## m-hafnium(IV) oxide, complex formed by F on the O site and Y on the Hf site, charge +1, spin 1/2, on the O site with 3 Hf at a mean 2.08 Å, about C1 symmetry, nucleus: O with 3 Hf at 2.04 to 2.16 Å, 2.83 Å from the atom with the most spin
r2SCAN on HSE06 geometries results
remark: in a test radical the isotropic part was over 25% off the all-electron value
isotropic ¹⁷O hyperfine constant A_iso: -8.92 MHz
¹⁷O dipolar hyperfine coupling T (A∥ = a_iso + 2T): -8.92 MHz

## clean TiN(100) surface after addition of 11.2 H/nm², recoil ejection of NH3 from the surface, kick along the outward normal to the group NH3 as a whole, which has 1 N-Ti bond to the surface and whose N lies 0.49 Å below the highest atom, 0.71 nm² cell at 0 K, one trajectory after a recoil of 1.129 eV
r2SCAN molecular dynamics results
remark: may be off, as the trajectory didn't conserve energy well
normal kinetic energy of NH3 at 16.3 fs: 0.76 eV
normal kinetic energy of NH3 at 34.3 fs: 0.44 eV
normal kinetic energy of NH3 at 61.3 fs: 0.26 eV
normal kinetic energy of NH3 at 92.8 fs: 0.20 eV
normal kinetic energy of NH3 at 127.3 fs: 0.17 eV